Simulation summary

Crystal & Symmetry & System & Method & Remark & Result \\
\hline
Ge-I & - & pair made of F in an interstitial position and a monovacancy, at the measured lattice, charge -1, spin 1, about Cs symmetry, nucleus: Ge with 4 Ge at 2.45 to 2.53 Å, 4.39 Å from the atom with the most spin, mean of 2 alike & r2SCAN on HSE06 geometries & the ground state is unsure; probably depends on the cell's size & net spin within the atom's Voronoi cell 0.057 electrons \\
monoclinic HfO2 & P21/c & Sc on Hf's site next to W on Hf's site, charge 0, spin 1/2, about C1 symmetry, nucleus: Hf with 7 O at 2.04 to 2.23 Å, 3.42 Å from the atom with the most spin & DD-PBE0 on HSE06 geometries & - & net spin within the atom's Voronoi cell 0.005 electrons \\
zinc-blende GaAs & F-43m & N on As's site next to S on As's site, charge 0, spin 1/2, about Cs symmetry, nucleus: Ga with 4 As at 2.45 to 2.47 Å, 4.36 Å from the atom with the most spin, mean of 2 alike & DFT-HSE06 & this charge is never the stable one; probably depends on the cell's size & net spin within the atom's Voronoi cell 0.016 electrons; spin-up minus spin-down s occupation in the atom's PAW sphere 0.006 electrons; net p-electron spin within the atom's projector augmented-wave sphere 0.005 electrons; d-projected spin magnetization within the atom's PAW sphere 0.002 electrons \\
cubic GaP & - & W on the Ga site, charge +1, spin 1, about Td symmetry, nucleus: P with 1 W at 2.36 Å and 3 Ga at 2.40 Å, 2.36 Å from the atom with the most spin, mean of 4 alike & DD-PBE0 on HSE06 geometries & - & net spin within the atom's Voronoi cell 0.030 electrons \\
zircon (ZrSiO$_4$) & - & pair made of the O vacancy and F on the O site, charge -2, spin 1/2, about Cs symmetry, nucleus: Si with 4 O at 1.63 to 1.67 Å, 2.8 Å from the atom with the most spin & DFT-HSE06 & - & net spin within the atom's Voronoi cell -0.009 electrons; net p-electron spin within the atom's projector augmented-wave sphere -0.002 electrons; d-projected spin magnetization within the atom's PAW sphere -0.001 electrons \\
diamond cubic Si & No. 227 & pair made of Sb at a substitutional site and S at a substitutional site, charge 0, spin 1/2, about C3v symmetry, nucleus: Si with 1 S at 2.31 Å and 3 Si at 2.33 to 2.35 Å, with the most spin, mean of 3 alike & DFT-HSE06 & the cell is far too small for this state & net spin within the atom's Voronoi cell 0.090 electrons; spin-up minus spin-down s occupation in the atom's PAW sphere 0.003 electrons; net p-electron spin within the atom's projector augmented-wave sphere 0.028 electrons; d-projected spin magnetization within the atom's PAW sphere 0.001 electrons \\
4H-SiC & - & pair made of Sc on the Si site and Mg on the Si site, 4H polytype, charge -1, spin 1, on the hexagonal site of Si and the quasi-cubic site of Si, about C1 symmetry, nucleus: Si with 4 C at 1.81 to 1.89 Å, 1.81 Å from the atom with the most spin & r2SCAN on HSE06 geometries & the ground state is unsure & net spin within the atom's Voronoi cell 0.002 electrons \\
monoclinic ZrO$_2$ & No. 14 & pair made of the O vacancy and Nb on the Zr site, charge +2, spin 1/2, on the O site with 3 Zr at a mean 2.09 Å, about C1 symmetry, nucleus: Zr with 6 O at 2.04 to 2.24 Å, 3.57 Å from the atom with the most spin & DD-PBE0 on HSE06 geometries & - & net spin within the atom's Voronoi cell 0.051 electrons \\
zinc blende Si$_{0.5}$Ge$_{0.5}$ & - & Mn on the Si site, an ordered alloy, charge 0, spin 3/2, about C3v symmetry, nucleus: Ge with 3 Si at 2.37 to 2.40 Å and 1 Mn at 2.51 Å, 2.51 Å from the atom with the most spin, mean of 3 alike & DD-PBE0 on HSE06 geometries & may be spin-contaminated; sensitive to the k-mesh & net spin within the atom's Voronoi cell -0.142 electrons \\
beta-Si3N4 & P63/m & Tc on Si's site, charge -2, spin 1/2, about C1 symmetry, nucleus: N with 2 Si at 1.64 Å and 1 Tc at 2.05 Å, 2.05 Å from the atom with the most spin & r2SCAN on HSE06 geometries & - & net spin within the atom's Voronoi cell 0.053 electrons \\
HfSiO4 & I41/amd & P on Si's site next to Si on Hf's site, charge 0, spin 1/2, about C1 symmetry, nucleus: Hf with 8 O at 2.11 to 2.26 Å, 6.21 Å from the atom with the most spin & DFT-HSE06 & - & net spin within the atom's Voronoi cell 0.001 electrons; d-projected spin magnetization within the atom's PAW sphere 0.001 electrons \\
α-Al$_2$O$_3$ & No. 167 & Rh on the Al site, charge +2, spin 1, about C1 symmetry, nucleus: Rh with 6 O at 1.84 to 1.98 Å, part of the defect and with the most spin & DFT-HSE06 & - & net spin within the atom's Voronoi cell 1.144 electrons; spin-up minus spin-down s occupation in the atom's PAW sphere 0.004 electrons; net p-electron spin within the atom's projector augmented-wave sphere 0.003 electrons; d-projected spin magnetization within the atom's PAW sphere 1.137 electrons \\
wurtzite AlN & No. 186 & pair made of Y on the Al site and B on the Al site, charge -1, spin 1/2, about Cs symmetry, nucleus: Al with 4 N at 1.88 to 1.92 Å and 1 B at 2.39 Å, 2.39 Å from the atom with the most spin, mean of 2 alike & DFT-HSE06 & - & net spin within the atom's Voronoi cell 0.077 electrons; spin-up minus spin-down s occupation in the atom's PAW sphere -0.001 electrons; net p-electron spin within the atom's projector augmented-wave sphere 0.014 electrons; d-projected spin magnetization within the atom's PAW sphere 0.017 electrons \\
monoclinic Ga$_2$O$_3$ & - & pair made of N on the O site and Li on the Ga site, charge +1, spin 1, on the Ga site with 4 O at a mean 1.84 Å and the O site with 3 Ga at a mean 1.91 Å, about C1 symmetry, nucleus: Ga with 5 O at 1.92 to 2.04 Å and 1 N at 2.20 Å, 2.2 Å from the atom with the most spin & r2SCAN on HSE06 geometries & - & net spin within the atom's Voronoi cell 0.034 electrons \\
α-quartz SiO2 & P3221 & Hf on Si's site next to interstitial Cu, charge +2, spin 1/2, about C1 symmetry, nucleus: Cu with 4 O at 1.89 to 2.24 Å, part of the defect and with the most spin & PBEsol on HSE06 geometries & - & net spin within the atom's Voronoi cell 0.605 electrons \\
ordered Hf$_{0.5}$Zr$_{0.5}$O$_2$ & No. 7 & pair made of the O vacancy and La on the Hf site, polar orthorhombic phase, Hf and Zr in alternate (001) planes, charge -2, spin 1/2, on the O site with 2 Hf and 1 Zr at a mean 2.11 Å, about C1 symmetry, nucleus: Zr with 6 O at 2.05 to 2.38 Å, 5.06 Å from the atom with the most spin & DD-PBE0 on HSE06 geometries & - & net spin within the atom's Voronoi cell 0.005 electrons \\
hexagonal La$_2$O$_3$ & No. 164 & pair made of Y on the La site and Sr on the La site, charge 0, spin 1/2, about C1 symmetry, nucleus: Y with 6 O at 2.21 to 2.47 Å, part of the defect, 2.42 Å from the atom with the most spin & DFT-HSE06 & a lower, rearranged state exists & net spin within the atom's Voronoi cell -0.015 electrons; spin-up minus spin-down s occupation in the atom's PAW sphere -0.002 electrons; net p-electron spin within the atom's projector augmented-wave sphere -0.007 electrons; d-projected spin magnetization within the atom's PAW sphere -0.015 electrons; f-projected spin magnetization within the atom's PAW sphere 0.001 electrons \\
rutile SnO2 & P42/mnm & Sb on Sn's site next to a vacancy of Sn, charge -2, spin 1/2, about C1 symmetry, nucleus: Sn with 6 O at 1.93 to 2.12 Å, 2.09 Å from the atom with the most spin & DFT-HSE06 & not fully relaxed & net spin within the atom's Voronoi cell -0.005 electrons; spin-up minus spin-down s occupation in the atom's PAW sphere -0.004 electrons; net p-electron spin within the atom's projector augmented-wave sphere -0.007 electrons; d-projected spin magnetization within the atom's PAW sphere -0.001 electrons; f-projected spin magnetization within the atom's PAW sphere 0.002 electrons \\
C-type Y$_2$O$_3$ & - & Fe on the Y site, charge +2, spin 3/2, on the Y site with 6 O at a mean 2.28 Å, about S6 symmetry, nucleus: Fe with 6 O at 1.94 Å, part of the defect and with the most spin & r2SCAN on HSE06 geometries & - & net spin within the atom's Voronoi cell 2.863 electrons \\
rutile TiO$_2$ & No. 136 & Co on the Ti site, charge +2, spin 3/2, about Cs symmetry, nucleus: Ti with 6 O at 1.82 to 2.17 Å, 2.17 Å from the atom with the most spin & PBEsol on HSE06 geometries & a lower, rearranged state exists & net spin within the atom's Voronoi cell -0.022 electrons \\
MgO & No. 225 & Fe on the Mg site, charge -1, spin 3/2, about D2h symmetry, nucleus: Fe with 6 O at 2.22 to 2.23 Å, part of the defect and with the most spin & DD-PBE0 on HSE06 geometries & - & net spin within the atom's Voronoi cell 2.867 electrons \\
C & Fd-3m & Mg on C's site next to interstitial H, charge 0, spin 1/2, about Cs symmetry, nucleus: Mg with 1 H at 1.56 Å and 10 C at 1.80 to 2.49 Å, part of the defect, 1.8 Å from the atom with the most spin & DFT-HSE06 & - & net spin within the atom's Voronoi cell 0.052 electrons; spin-up minus spin-down s occupation in the atom's PAW sphere -0.006 electrons; net p-electron spin within the atom's projector augmented-wave sphere 0.040 electrons; d-projected spin magnetization within the atom's PAW sphere 0.020 electrons \\